Simulation summary

Calculations on the point defect Al$_\text{Y}$ in C-type Y$_2$O$_3$ (on the Y site with 6 O neighbours at a mean 2.28 Å, net spin 2 μB at charge +2 and 1 μB at charge +1) with r2SCAN meta-GGA (remark: one charge would lose its carrier to a band; such values missed their lab check) yield an effective harmonic phonon energy of the q = +2 potential energy curve in the +2/+1 configuration coordinate diagram of 28 meV, a reorganization energy in charge state +1, from the optimized geometry of charge state +2 of 0.72 eV, a HR factor, q = +1, starting at the q = +2 geometry of 17, an effective harmonic phonon energy of the q = +1 potential energy curve in the +2/+1 configuration coordinate diagram of 33 meV and an emission linewidth at 0 K for electron capture by the +2 charge state of 0.41 eV. Calculations on the point defect Sr$_\text{Ga}$ in beta-Ga$_2$O$_3$ (C2/m, No. 12) (on the Ga site with 6 O neighbours at a mean 2.00 Å, net spin 1 μB at charge +2 and 2 μB at charge +1) with HSE06 hybrid DFT (remark: the same atoms are lower as another defect; the spin is unsure; may be a broken-symmetry spin state; such values missed their lab check) yield an effective harmonic phonon energy of the q = +2 potential energy curve in the +2/+1 configuration coordinate diagram of 37 meV, a reorganization energy in charge state +1, from the optimized geometry of charge state +2 of 1.39 eV, a HR factor, q = +1, starting at the q = +2 geometry of 33 and an effective harmonic phonon energy of the q = +1 potential energy curve in the +2/+1 configuration coordinate diagram of 37 meV.